Boltzmann equation in r2SCAN gives In2 O6 Te1 [#150] a coherence fraction κ_C/(κ_P + κ_C) at 300 K from r2SCAN BTE calculations of 4.70 %, a ratio of κ_L in the most conductive direction to that in the least conductive at 300 K (Boltzmann transport, r²SCAN) of 1.05, a smallest eigenvalue of the κ_L tensor at 300 K (r2SCAN-BTE) of 8.16 W/(m K), a mean ratio of phonon line width to phonon frequency at 300 K (DFT-BTE, r2SCAN) of 1.16 % and an orientationally averaged κ_lat at 300 K from r2SCAN of 8.28 W/(m K).

Boltzmann equation in r2SCAN predicts that Al1 O6 Y3 [#36] has a coherence fraction κ_C/(κ_P + κ_C) at 300 K from r2SCAN BTE calculations of 8.48 %, a ratio of κ_L in the most conductive direction to that in the least conductive at 300 K (Boltzmann transport, r²SCAN) of 1.63, a smallest eigenvalue of the κ_L tensor at 300 K (r2SCAN-BTE) of 4.02 W/(m K), a mean ratio of phonon line width to phonon frequency at 300 K (DFT-BTE, r2SCAN) of 1.81 %, a lattice thermal conductivity (κ_xx + κ_yy + κ_zz)/3 at 300 K (r2SCAN, BTE) of 5.30 W/(m K) and an isotropically averaged lattice contribution to the thermal conductivity for a crystallite size of 20 nm at 300 K (DFT, r2SCAN) of 2.36 W/(m K).

Boltzmann equation in r2SCAN predicts that Cd1 Mg2 O3 [#164] has a coherence fraction κ_C/(κ_P + κ_C) at 300 K from r2SCAN BTE calculations of 3.72 %, a κ_ph anisotropy (most conductive over least conductive direction) at T = 300 K in r2SCAN of 1.46, a lattice thermal conductivity along the least conductive direction at 300 K (r2SCAN) of 8.01 W/(m K), a r2SCAN average phonon linewidth-to-frequency ratio at 300 K of 1.9 % and a lattice thermal conductivity (κ_xx + κ_yy + κ_zz)/3 at 300 K (r2SCAN, BTE) of 10.45 W/(m K).

Boltzmann equation in r2SCAN predicts that Ge2 O5 Sr1 [#64] has a coherence fraction κ_C/(κ_P + κ_C) at 300 K from r2SCAN BTE calculations of 15.22 %, a ratio of κ_L in the most conductive direction to that in the least conductive at 300 K (Boltzmann transport, r²SCAN) of 2.77, a smallest eigenvalue of the κ_L tensor at 300 K (r2SCAN-BTE) of 1.71 W/(m K), a mean ratio of phonon line width to phonon frequency at 300 K (DFT-BTE, r2SCAN) of 2.65 % and an orientationally averaged κ_lat at 300 K from r2SCAN of 3.07 W/(m K).

Boltzmann equation in r2SCAN+rVV10 predicts that In1 S3 Sc1 [#36] has a coherence fraction κ_C/(κ_P + κ_C) at 300 K from r2SCAN BTE calculations of 2.24 %, a maximum-to-minimum directional phonon thermal conductivity ratio at 300 K from vdW-corrected r²SCAN of 6.01, a smallest eigenvalue of the κ_L tensor at 300 K (r2SCAN-BTE) of 1.39 W/(m K), an average frequency-normalised phonon broadening at 300 K from r2SCAN including dispersion interactions of 1.8 % and a lattice thermal conductivity (κ_xx + κ_yy + κ_zz)/3 at 300 K (r2SCAN, BTE) of 5.23 W/(m K).

Boltzmann equation in r2SCAN predicts that Na2C2O4 [P21/c] has a coherence fraction κ_C/(κ_P + κ_C) at 300 K from r2SCAN BTE calculations of 23.06 %, a ratio of κ_L in the most conductive direction to that in the least conductive at 300 K (Boltzmann transport, r²SCAN) of 1.28, a smallest eigenvalue of the κ_L tensor at 300 K (r2SCAN-BTE) of 1.51 W/(m K), a mean ratio of phonon line width to phonon frequency at 300 K (DFT-BTE, r2SCAN) of 7.13 % and an orientationally averaged κ_lat at 300 K from r2SCAN of 1.7 W/(m K).

Boltzmann equation in r2SCAN gives Al1 Cu1 Se1 Te1 [#9] a coherence fraction κ_C/(κ_P + κ_C) at 300 K from r2SCAN BTE calculations of 1.26 %, a ratio of κ_L in the most conductive direction to that in the least conductive at 300 K (Boltzmann transport, r²SCAN) of 1.17, a smallest eigenvalue of the κ_L tensor at 300 K (r2SCAN-BTE) of 6.19 W/(m K), a mean ratio of phonon line width to phonon frequency at 300 K (DFT-BTE, r2SCAN) of 1.55 % and a lattice thermal conductivity (κ_xx + κ_yy + κ_zz)/3 at 300 K (r2SCAN, BTE) of 6.66 W/(m K).

Boltzmann equation in r2SCAN predicts that Au1 O2 Y1 [#194] has a coherence fraction κ_C/(κ_P + κ_C) at 300 K from r2SCAN BTE calculations of 1.68 %, a ratio of κ_L in the most conductive direction to that in the least conductive at 300 K (Boltzmann transport, r²SCAN) of 1.01, a smallest eigenvalue of the κ_L tensor at 300 K (r2SCAN-BTE) of 8.93 W/(m K), a mean ratio of phonon line width to phonon frequency at 300 K (DFT-BTE, r2SCAN) of 2.72 % and an orientationally averaged κ_lat at 300 K from r2SCAN of 9 W/(m K).

Boltzmann equation in r2SCAN gives Mg2Si2AsP3 [C2] a coherence fraction κ_C/(κ_P + κ_C) at 300 K from r2SCAN BTE calculations of 0.53 %, a κ_ph anisotropy (most conductive over least conductive direction) at T = 300 K in r2SCAN of 1.21, a lattice thermal conductivity along the least conductive direction at 300 K (r2SCAN) of 18.42 W/(m K), a r2SCAN average phonon linewidth-to-frequency ratio at 300 K of 0.6 % and a lattice thermal conductivity (κ_xx + κ_yy + κ_zz)/3 at 300 K (r2SCAN, BTE) of 19.91 W/(m K).

Boltzmann equation in r2SCAN gives MgZn3O4 [Cm] a coherence fraction κ_C/(κ_P + κ_C) at 300 K from r2SCAN BTE calculations of 0.63 %, a ratio of κ_L in the most conductive direction to that in the least conductive at 300 K (Boltzmann transport, r²SCAN) of 1.22, a smallest eigenvalue of the κ_L tensor at 300 K (r2SCAN-BTE) of 26.27 W/(m K), a mean ratio of phonon line width to phonon frequency at 300 K (DFT-BTE, r2SCAN) of 0.92 %, a lattice thermal conductivity (κ_xx + κ_yy + κ_zz)/3 at 300 K (r2SCAN, BTE) of 28.26 W/(m K) and an isotropically averaged lattice contribution to the thermal conductivity for a crystallite size of 20 nm at 300 K (DFT, r2SCAN) of 7.1 W/(m K).

Boltzmann equation in r2SCAN+rVV10 gives Ba3TaSb3O [Pnma] a coherence fraction κ_C/(κ_P + κ_C) at 300 K from r2SCAN BTE calculations of 7.23 %, a ratio of κ_L in the most conductive direction to that in the least conductive at 300 K (Boltzmann transport, r²SCAN) of 2.54, a smallest eigenvalue of the κ_L tensor at 300 K (r2SCAN-BTE) of 0.94 W/(m K), a mean ratio of phonon line width to phonon frequency at 300 K (DFT-BTE, r2SCAN) of 1.64 % and a lattice thermal conductivity (κ_xx + κ_yy + κ_zz)/3 at 300 K (r2SCAN, BTE) of 1.71 W/(m K).

Boltzmann equation in r2SCAN predicts that Al1 Cu1 Mg2 Se4 [#121] has a coherence fraction κ_C/(κ_P + κ_C) at 300 K from r2SCAN BTE calculations of 2.44 %, a ratio of κ_L in the most conductive direction to that in the least conductive at 300 K (Boltzmann transport, r²SCAN) of 1.04, a smallest eigenvalue of the κ_L tensor at 300 K (r2SCAN-BTE) of 5.45 W/(m K), a mean ratio of phonon line width to phonon frequency at 300 K (DFT-BTE, r2SCAN) of 1.84 % and an orientationally averaged κ_lat at 300 K from r2SCAN of 5.51 W/(m K).

Boltzmann equation in r2SCAN+rVV10 gives Se4 Sn1 Zr1 [#44] a coherence fraction κ_C/(κ_P + κ_C) at 300 K from r2SCAN BTE calculations of 3.16 %, a ratio of κ_L in the most conductive direction to that in the least conductive at 300 K (Boltzmann transport, r²SCAN) of 6.06, a smallest eigenvalue of the κ_L tensor at 300 K (r2SCAN-BTE) of 0.86 W/(m K), a mean ratio of phonon line width to phonon frequency at 300 K (DFT-BTE, r2SCAN) of 3.20 % and an average κ_lat (r2SCAN+vdW, 300 K) of 3.1 W/(m K).

Boltzmann equation in r2SCAN gives Ga2 Mn1 Se4 [#82] a coherence fraction κ_C/(κ_P + κ_C) at 300 K from r2SCAN BTE calculations of 0.90 % and a mean ratio of phonon line width to phonon frequency at 300 K (DFT-BTE, r2SCAN) of 0.85 %.

Boltzmann equation in r2SCAN predicts that Ag1 Ga1 O2 [#33] has a coherence fraction κ_C/(κ_P + κ_C) at 300 K from r2SCAN BTE calculations of 38.82 %, a ratio of κ_L in the most conductive direction to that in the least conductive at 300 K (Boltzmann transport, r²SCAN) of 1.35, a smallest eigenvalue of the κ_L tensor at 300 K (r2SCAN-BTE) of 0.74 W/(m K), a mean ratio of phonon line width to phonon frequency at 300 K (DFT-BTE, r2SCAN) of 6.77 % and a lattice thermal conductivity (κ_xx + κ_yy + κ_zz)/3 at 300 K (r2SCAN, BTE) of 0.86 W/(m K).

Boltzmann equation in r2SCAN predicts that Ga1 O6 Tb3 [#36] has a coherence fraction κ_C/(κ_P + κ_C) at 300 K from r2SCAN BTE calculations of 6.00 %, a ratio of κ_L in the most conductive direction to that in the least conductive at 300 K (Boltzmann transport, r²SCAN) of 1.54, a smallest eigenvalue of the κ_L tensor at 300 K (r2SCAN-BTE) of 4.67 W/(m K), a mean ratio of phonon line width to phonon frequency at 300 K (DFT-BTE, r2SCAN) of 1.86 % and an orientationally averaged κ_lat at 300 K from r2SCAN of 5.77 W/(m K).

Boltzmann equation in r2SCAN+D4 predicts that Ge1 S1 Te1 [#14] has a coherence fraction κ_C/(κ_P + κ_C) at 300 K from r2SCAN BTE calculations of 3.00 %, a lattice thermal conductivity (κ_xx + κ_yy + κ_zz)/3 at 300 K (r2SCAN, BTE) of 1.97 W/(m K), an average frequency-normalised phonon broadening at 300 K from r2SCAN including dispersion interactions of 1.1 %, a smallest eigenvalue of the κ_L tensor at 300 K (r2SCAN-BTE) of 1.05 W/(m K) and a maximum-to-minimum directional phonon thermal conductivity ratio at 300 K from vdW-corrected r²SCAN of 2.82.

Boltzmann equation in r2SCAN gives Mg4 S1 Te3 [#25] a coherence fraction κ_C/(κ_P + κ_C) at 300 K from r2SCAN BTE calculations of 0.74 %, a ratio of κ_L in the most conductive direction to that in the least conductive at 300 K (Boltzmann transport, r²SCAN) of 1.34, a smallest eigenvalue of the κ_L tensor at 300 K (r2SCAN-BTE) of 7.62 W/(m K), a mean ratio of phonon line width to phonon frequency at 300 K (DFT-BTE, r2SCAN) of 0.90 % and an orientationally averaged κ_lat at 300 K from r2SCAN of 8.55 W/(m K).

Boltzmann equation in r2SCAN predicts that O12 Sr3 Ta4 [#204] has a coherence fraction κ_C/(κ_P + κ_C) at 300 K from r2SCAN BTE calculations of 11.42 % and a mean ratio of phonon line width to phonon frequency at 300 K (DFT-BTE, r2SCAN) of 1.89 %.

Boltzmann equation in r2SCAN+rVV10 gives Na1 Rb1 Te1 [#129] a coherence fraction κ_C/(κ_P + κ_C) at 300 K from r2SCAN BTE calculations of 3.00 %, a ratio of κ_L in the most conductive direction to that in the least conductive at 300 K (Boltzmann transport, r²SCAN) of 1.54, a smallest eigenvalue of the κ_L tensor at 300 K (r2SCAN-BTE) of 1.39 W/(m K), a mean ratio of phonon line width to phonon frequency at 300 K (DFT-BTE, r2SCAN) of 2.00 % and a lattice thermal conductivity (κ_xx + κ_yy + κ_zz)/3 at 300 K (r2SCAN, BTE) of 1.89 W/(m K).

Boltzmann equation in r2SCAN gives LiNbO3-type LiTaO3 a coherence fraction κ_C/(κ_P + κ_C) at 300 K from r2SCAN BTE calculations of 6.00 %, a ratio of κ_L in the most conductive direction to that in the least conductive at 300 K (Boltzmann transport, r²SCAN) of 1.39, a smallest eigenvalue of the κ_L tensor at 300 K (r2SCAN-BTE) of 5.93 W/(m K), a mean ratio of phonon line width to phonon frequency at 300 K (DFT-BTE, r2SCAN) of 2.60 % and an orientationally averaged κ_lat at 300 K from r2SCAN of 6.7 W/(m K). Experiment gives it a thermal conductivity of 4.4 W/(m K) (trigonal).

Boltzmann equation in r2SCAN gives Cu1 Er2 Rb1 S4 [#63] a coherence fraction κ_C/(κ_P + κ_C) at 300 K from r2SCAN BTE calculations of 4.19 %, a ratio of κ_L in the most conductive direction to that in the least conductive at 300 K (Boltzmann transport, r²SCAN) of 1.99, a lattice thermal conductivity along the least conductive direction at 300 K (r2SCAN) of 2.49 W/(m K), a mean ratio of phonon line width to phonon frequency at 300 K (DFT-BTE, r2SCAN) of 1.72 % and a lattice thermal conductivity (κ_xx + κ_yy + κ_zz)/3 at 300 K (r2SCAN, BTE) of 3.37 W/(m K).

Boltzmann equation in r2SCAN predicts that Cd2Sn2AsP3 [C2] has a coherence fraction κ_C/(κ_P + κ_C) at 300 K from r2SCAN BTE calculations of 0.42 %, a ratio of κ_L in the most conductive direction to that in the least conductive at 300 K (Boltzmann transport, r²SCAN) of 1.15, a smallest eigenvalue of the κ_L tensor at 300 K (r2SCAN-BTE) of 11.35 W/(m K), a mean ratio of phonon line width to phonon frequency at 300 K (DFT-BTE, r2SCAN) of 0.89 % and a lattice thermal conductivity (κ_xx + κ_yy + κ_zz)/3 at 300 K (r2SCAN, BTE) of 12.29 W/(m K).

Boltzmann equation in r2SCAN gives Cu2 Ga2 S3 Te1 [#5] a coherence fraction κ_C/(κ_P + κ_C) at 300 K from r2SCAN BTE calculations of 1.47 %, a ratio of κ_L in the most conductive direction to that in the least conductive at 300 K (Boltzmann transport, r²SCAN) of 1.24, a smallest eigenvalue of the κ_L tensor at 300 K (r2SCAN-BTE) of 6.93 W/(m K), a mean ratio of phonon line width to phonon frequency at 300 K (DFT-BTE, r2SCAN) of 2.68 % and an orientationally averaged κ_lat at 300 K from r2SCAN of 7.91 W/(m K).